First-principles data

When a Zn atom (with a share of the trapped electrons; neighbours O at 1.94, 2.03 and 2.03 Å; nearest metal Zn at 2.47 Å; 1.72 Å from the defect) at an O vacancy (charge 0; the missing O was bonded to 5 Zn; nearest metals Zn at 1.7 Å, Zn at 1.8 Å, Zn at 2.0 Å, Zn at 2.1 Å and Zn at 2.5 Å) in indium zinc oxide (amorphous, 1 In per 2 Zn) is calculated with LAK ΔSCF on r2SCAN geometries (remark: not checked against measurements; a learned potential made the glass; it may ionize in a larger cell), the Zn 2p XPS binding energy shift vs. the mean over Zn atoms in the defect-free film is -0.17 eV. When a lithium-for-gallium substitution complexed with an arsenic-for-nitrogen substitution in wurtzite GaN (charge -1, spin 1/2, about C3v symmetry, nucleus: Ga with 3 N at 1.93 to 1.95 Å and 1 As at 2.30 Å, 2.3 Å from the atom with the most spin, mean of 3 alike) is calculated with HSE06 (remark: the isotropic part lacks core polarization), the smallest-magnitude principal value of the ⁶⁹Ga hyperfine tensor is 8.56 MHz, the ⁶⁹Ga A-tensor eigenvalue of intermediate magnitude is -13.1 MHz and the principal value of A(⁶⁹Ga) with the greatest magnitude is -13.3 MHz. When gaseous ClF5 (name: chlorine pentafluoride) is calculated with binary-encounter-Bethe (BEB) theory on Hartree-Fock orbitals with an ωB97M-V threshold (remark: this method missed its lab check), the peak total electron-impact ionisation cross-section is 7.20 Å². We ran HSE06 on a bismuth-for-zinc substitution in wurtzite ZnO in P6_3mc (net spin 0 μB at charge +3 and 1 μB at charge +2) (remark: one vibration describes it poorly; such values missed their lab check) and found that its Huang-Rhys parameter for charge state +3, from the relaxed geometry of charge state +2 is 32, its ħΩ (charge +3, +3/+2 configuration coordinate) is 28 meV, its Huang-Rhys parameter for charge state +2, from the relaxed geometry of charge state +3 is 35, its ħΩ (charge +2, +3/+2 configuration coordinate) is 28 meV and its 0 K emission peak width (FWHM) for capture of a CBM electron by the +3 charge state is 0.36 eV.